r²SCAN+rVV10 predicts that PbCPH6Br3 (Pm) has a lead electric field gradient (Vzz) of -4.41 ×10²¹ V/m², an asymmetry parameter of the electric field gradient at Pb of 0.68, a carbon electric field gradient (Vzz) of 1.77 ×10²¹ V/m², an asymmetry parameter of the electric field gradient at C of 0.12, a phosphorus electric field gradient (Vzz) of 0.67 ×10²¹ V/m² and an asymmetry parameter of the electric field gradient at P of 0.01. DFT (r2SCAN) gives Pb2TiF8 (lead titanium fluoride) (C2/m) an average volume of lead atoms by Bader partitioning of 21.3 Å³, an average volume of titanium atoms by Bader partitioning of 6.5 Å³ and an average volume of fluorine atoms by Bader partitioning of 15.6 Å³.